compound & symmetry & theory & remark & magnetization M [μB/atom] \\
\hline
ordered Cd$_{0.2}$Zn$_{0.8}$O & Cmc2$_{1}$ & DFT (r2SCAN) & - & 0.00 \\
Mg2Tl & P-62m & DFT (r2SCAN) & - & 0.00 \\
MgV$_{4}$O$_{10}$ & P$\bar{1}$ & hybrid DFT (HSE06) & the magnetic order is undecided & 0.13 \\
TbCoSi$_{3}$ & I4mm & DFT (r2SCAN) & 4f moments left out & 0.00 \\
BiInO$_{4}$ & P2$_{1}$/c & DFT (r2SCAN) & - & 0.00 \\
MgZn2Te3 & Cc & hybrid DFT (HSE06) & - & 0.00 \\
fcc Zn & - & DFT (r2SCAN) & - & 0.00 \\
beta-BiAsO$_{4}$ & - & DFT (r2SCAN) & - & 0.00 \\
TiNb$_{3}$O$_{6}$ & R$\bar{3}$ & hybrid DFT (HSE06) & - & 0.00 \\
YMoF$_{6}$ & R$\bar{3}$ & r2SCANh & - & 0.00 \\
LiY$_{12}$Co$_{6}$ & Im$\bar{3}$ & DFT (r2SCAN) & the magnetic order is undecided & 0.01 \\
NaCaBi2 & P4/mmm & DFT (r2SCAN) & - & 0.00 \\
U2RhC2 & I4/mmm & DFT (r2SCAN) & - & 0.54 \\
CaSc$_{2}$Te$_{3}$ & P$\bar{3}$m1 & r2SCAN+rVV10 & - & 0.00 \\
Pb$_{5}$Ti$_{5}$O$_{14}$ & P1 & r2SCAN+U & - & 0.00 \\
Os$_{7}$B$_{3}$ & P6$_{3}$mc & DFT (r2SCAN) & - & 0.00 \\